DFT results

We ran rev-vdW-DF2 on FePd2Cu (space group P4/mmm) (-1.5% uniaxial strain along [001]) and found that its net magnetic moment μ is 0.9 Bohr magnetons per atom.

We ran PBE0-1/3+SOC on Ba2 Cl6 Sr1 (space group P-62m) and found that its calculated E_g^dir is 7.053 eV.

We ran DFT-HSE06 on Ir1 Sc4 Zn3 (space group P4/mmm) (remark: without LO-TO splitting) and found that its maximum zone-center phonon frequency (no LO-TO splitting) is 265 cm^-1.

We ran DFT-PBEsol on ZrRh2Cu (space group Fm-3m) and found that its average DOS within approximately ±0.2 eV of the Fermi level is 0.913 states/eV per atom, its average Fermi velocity is 2.579 10⁵ m/s, its shear modulus (VRH average) is 45.45 GPa, its modulus of elasticity (Hill average) is 126.7 GPa, its C11 is 218.9 GPa and its C12 is 187.3 GPa.

When H1 O2 Pb1 V1 (space group P4/mmm) (on the lattice of BaVO2H) is calculated with AM05, the net magnetic moment μ is 0.3 Bohr magnetons per atom.

We ran DFT-PBEsol on Au2 Mg3 Zn1 (space group P4/mmm) and found that its polarization-averaged intraband plasma energy is 7.650 eV, its intraband plasma frequency ω_p (E ∥ ab) is 8.020 eV, its unscreened plasma frequency along c is 6.850 eV, its ρ × λ (directional average) is 10.23 10⁻¹⁶ Ω m², its product of resistivity and electron mean free path in the ab plane is 9.547 10⁻¹⁶ Ω m² and its c-axis resistivity–mean free path product is 11.93 10⁻¹⁶ Ω m².

When Cd3 Mg2 Se1 Te4 (space group I-4m2) (at 1 GPa) is calculated with DFT-r2SCAN, the volume is 32 Å³/atom.

When Al4 As1 B2 Sb5 (space group P3m1) (+2.25% shear strain between [0001] and [1-100]) is calculated with DFT-PBEsol, the minimum optical phonon frequency ω_min at the Γ point (imaginary modes negative) is 31.16 cm^-1.